Simulation summary

| formula | symmetry | functional | average interband ε₂ between 800 and 2500 nm |
|---|---|---|---|
| Mn<sub>4</sub>Ta<sub>3</sub>Ti | P4/mmm, No. 123 | r2SCAN | 15 |
| CdDy<sub>2</sub>Ge<sub>2</sub> | P4/mbm, No. 127 | r2SCAN | 20 |
| GaPtSc | Pnma, No. 62 | r2SCAN | 30 |
| Bi<sub>3</sub>GaHf<sub>2</sub> | P-4m2, No. 115 | r2SCAN | 27 |
| PtNi<sub>5</sub> | P-62m, No. 189 | r2SCAN | 44 |
| InZn<sub>2</sub>Ir<sub>2</sub>NiZr<sub>3</sub> | Amm2, No. 38 | r2SCAN | 42 |
| Ga<sub>4</sub>Zn<sub>7</sub>Sc<sub>3</sub> | C2/m, No. 12 | r2SCAN | 41 |
| Pt<sub>3</sub>SrGe | I4mm, No. 107 | r2SCAN | 39 |
| La2Ni4GeP3 | P-4m2 | r2SCAN | 25 |
| RhCoHf<sub>2</sub> | P4/mmm, No. 123 | r2SCAN | 23 |
| ordered Ta<sub>0.5</sub>Nb<sub>2.5</sub>Ir | P-4m2, No. 115 | r2SCAN | 59 |
| In<sub>3</sub>Pt<sub>12</sub>Ge | P4/mmm, No. 123 | r2SCAN | 30 |
| Hf<sub>7</sub>B<sub>6</sub>CN<sub>2</sub> | Cmmm, No. 65 | r2SCAN | 32 |
| Mo<sub>2</sub>Ta<sub>3</sub> | I4/mmm, No. 139 | r2SCAN | 29 |
| GaSc<sub>3</sub>Te<sub>2</sub> | C2/m, No. 12 | r2SCAN | 20 |
| PtRh | I4<sub>1</sub>/amd, No. 141 | r2SCAN | 68 |
| TiVNi6 | P-6m2 | r2SCAN | 47 |
| Sc3Zn4Ge4 | C2/m | r2SCAN | 38 |
| Mo<sub>2</sub>Sc<sub>5</sub>C<sub>7</sub> | Cmmm, No. 65 | r2SCAN | 18 |
| SnLa<sub>3</sub>N | P6<sub>3</sub>/mmc, No. 194 | r²SCAN+rVV10 | 23 |
| Au<sub>6</sub>ZrSc | Pmm2, No. 25 | r2SCAN | 35 |
| Ta5Ru6Ga | Immm | r2SCAN | 30 |
| AgMg<sub>3</sub> | P6<sub>3</sub>/mmc, No. 194 | r2SCAN | 34 |
| Nb<sub>4</sub>TaSb<sub>4</sub> | I4/m, No. 87 | r2SCAN | 35 |
| Ga<sub>2</sub>Ru<sub>2</sub>La<sub>2</sub>C | C2/m, No. 12 | r2SCAN | 23 |
| Ce2UOs3 | R-3m | r2SCAN | 51 |
| La<sub>4</sub>CaAs<sub>5</sub> | Immm, No. 71 | r²SCAN+rVV10 | 7.8 |
| Ta<sub>3</sub>Ti<sub>2</sub>Ge<sub>3</sub> | P6<sub>3</sub>/mcm, No. 193 | r2SCAN | 30 |
| SnRu<sub>6</sub>Zr<sub>5</sub> | Immm, No. 71 | r2SCAN | 30 |
| ordered SnAs<sub>0.75</sub>P<sub>0.25</sub> | P4/mmm, No. 123 | r2SCAN | 4.0 |
| AmFrTe<sub>2</sub> | R-3m, No. 166 | r²SCAN+rVV10 | 1.9 |
| Zn<sub>6</sub>AuCu | P-1, No. 2 | r2SCAN | 37 |